First-principles data

Crystal  System  Functional  Remark  Effective CN of N  Mean bond length of nitrogen atoms [angstrom]
B and Gd co-doped wurtzite AlN (8.33% and 8.33% of cation sites, respectively)  fully relaxed Al40B4Gd4N48 supercell, one special quasi-random structure  r2SCAN+rVV10  -  3.4  1.843
wurtzite Al0.67Sc0.33N with Y on 16.7% of the cation sites  (0001) film at +3% biaxial strain, one quasi-random Al24Sc16Y8N48 cell  r2SCAN+rVV10  -  3.7  2.028
magnesium and titanium co-doped AlN, rocksalt phase, at 8.33% and 8.33% of the cation sites, respectively  fully relaxed Al40Mg4Ti4N48 supercell, one special quasi-random structure  r2SCAN+rVV10  -  5.9  2.035
vacancy-compensated Be-substituted B1-Al0.67Sc0.33N (dopant cation fraction 12.5%, 4.17% of N sites empty)  fully relaxed Al26Sc16Be6N46 supercell, one special quasi-random structure  r2SCAN+rVV10  -  4.9  2.020
wurtzite AlN with Ca on 8.33% of the cation sites and V on 4.17% of the cation sites  stress-free, one quasi-random Al42Ca4V2N48 cell  r2SCAN+rVV10  -  3.7  1.895
(Ca, Ti) co-doped layered hexagonal AlN with 12.5% Ca and 12.5% Ti on the cation sites, layers held flat  fully relaxed Al36Ca6Ti6N48 supercell, one special quasi-random structure  r2SCAN+rVV10  -  4.3  1.977
layered hexagonal (held flat) GaN with Ca on 4.17% of the cation sites and Hf on 4.17% of the cation sites  stress-free, one quasi-random Ga44Ca2Hf2N48 cell  r2SCAN+rVV10  -  3.6  1.962
Mg and Hf co-doped wurtzite AlN (8.33% and 8.33% of cation sites, respectively)  (0001) film, equibiaxial strain +2%, one SQS realization, cell contents Al40Mg4Hf4N48  r2SCAN+rVV10  -  3.9  1.931
cation–anion codoped Pca2₁ ZrO2 (Nb on 6.25% of cation sites, N on 3.12% of anion sites)  fully relaxed Zr30Nb2O62N2 supercell, one special quasi-random structure  r2SCAN+rVV10  -  3.3  2.089
(Mg, V) co-doped layered hexagonal AlN with 16.7% Mg and 8.33% V on the cation sites, layers held flat  fully relaxed Al36Mg8V4N48 supercell, one special quasi-random structure  r2SCAN+rVV10  -  4.6  1.959
tetragonal P42/nmc HfO2 co-doped with Ta on 12.5% of cation sites and N on 6.25% of anion sites  fully relaxed Hf28Ta4O60N4 supercell, one special quasi-random structure  r2SCAN+rVV10  the tetragonal cell is distorted, and is tetragonal only on average  3.3  2.070
zinc blende GaN with Li on 4.17% of the cation sites and Zr on 8.33% of the cation sites  stress-free, one quasi-random Ga42Zr4Li2N48 cell  r2SCAN+rVV10  -  3.9  1.960
B-doped rocksalt Al0.67Sc0.33N with 2.08% of the cation sites substituted  fully relaxed Al31Sc16BN48 supercell, one special quasi-random structure  r2SCAN+rVV10  -  5.4  2.053
Mg and Mo co-doped wurtzite AlN (6.25% and 2.08% of cation sites, respectively)  fully relaxed Al44Mg3MoN48 supercell, one special quasi-random structure  r2SCAN+rVV10  -  3.9  1.896
(Ca, Zr) co-doped layered hexagonal GaN with 16.7% Ca and 16.7% Zr on the cation sites, layers held flat  fully relaxed Ga32Ca8Zr8N48 supercell, one special quasi-random structure  r2SCAN+rVV10  -  3.7  2.038
Y-doped wurtzite Al0.75Sc0.25N with Y on 4.17% of cation sites  fully relaxed Al34Sc12Y2N48 supercell, one special quasi-random structure  r2SCAN+rVV10  -  3.7  1.938